Computed values

bare Cu(111) versus methylated amorphous SiO2 (a model of SiOCH), with 2.8 Si-CH3 and 1.4 OH per nm², initial uptake of bis(ethylcyclopentadienyl)ruthenium after the inhibitor tris(dimethylamino)(methyl)silane (100 Pa; a layer with a one-molecule gap in each cell wherever it stays, which leaves SiOCH with none), precursor at 10 Pa by transition-state theory on optB88-vdW//r2SCAN+rVV10 (no better than guessing on published processes) (remark: r2SCAN+rVV10 missed its lab check on sticking probabilities; first steps on ideal surfaces, not a film's selectivity; one patch of a glass that a learned potential made; the limits are for a further step that takes 1 s or no time; the slab may have a lower form; this approach missed its lab check on selectivity; uptake on Cu(111) may be too high; uptake on SiOCH may be too high) => lower limit of log10 of the uptake-rate ratio Cu(111)/SiOCH at 150 °C 9.4, lower limit of log10 of the uptake-rate ratio Cu(111)/SiOCH at 250 °C 9.8, lower limit of log10 of the uptake-rate ratio Cu(111)/SiOCH at 350 °C 7.6, upper estimate of log10 of the uptake rate on Cu(111) relative to SiOCH at 150 °C 18.1, upper estimate of log10 of the uptake rate on Cu(111) relative to SiOCH at 250 °C 13.2, upper estimate of log10 of the uptake rate on Cu(111) relative to SiOCH at 350 °C 10.4